Calculated properties

r2SCAN predicts that near-interfacial V_O defect containing 2 added H atoms, a-HfO2 on a-InGa3Zn2O8 (depth in a-InGa3Zn2O8 = 2.5 Å, relative to interface 1) (remark: one site in one model; includes a wider rearrangement of the stack; a lower structure may be missing; not checked against measurements) has an E_bind(2 H) referenced to free atoms, positive for binding, q = +2 for both initial and final states of 5.97 eV.
r2SCAN predicts that a single oxygen vacancy with 2 extra H near the amorphous SiO2/amorphous InGaZnO4 heterointerface (model 2) (depth in a-InGaZnO4 = 6.6 Å, relative to interface 1) (remark: one site in one model; a nearby site is lower; a lower state of another sort isn't counted; a lower structure may be missing; the passivant doesn't stay bonded at the defect; includes a wider rearrangement of the stack; an unsure charge correction; not checked against measurements) has an E_b relative to 2 free H atoms (positive if bound), E_F at the VBM of a-InGaZnO4 of 11.82 eV and an E_bind(2 H) referenced to free atoms, positive for binding, at E_F = midgap of a-InGaZnO4 of 10.31 eV.
r2SCAN gives near-interfacial V_O defect containing 2 added H atoms, a-HfO2 on a-In2O3 (depth in a-HfO2 = 2.0 Å, relative to interface 1) (remark: one site in one model; a lower structure may be missing; the passivant doesn't stay bonded at the defect; not checked against measurements) an E_b relative to 2 free H atoms (positive if bound), E_F at the VBM of a-In2O3 of 9.59 eV, an E_bind(2 H) referenced to free atoms, positive for binding, at E_F = midgap of a-In2O3 of 8.46 eV and an energy required to remove 2 H as free atoms, with E_F at the CBM of amorphous In2O3 of 7.34 eV.
HSE06 predicts that an O vacancy with added 2 H near the interface of amorphous Al2O3 on bixbyite In2O3(001) (5.2 Å into the amorphous Al2O3 from interface 1) (remark: one site in one model; not checked against measurements) has an E_bind(2 H) referenced to free atoms, positive for binding, q = 0 for both initial and final states of 5.26 eV.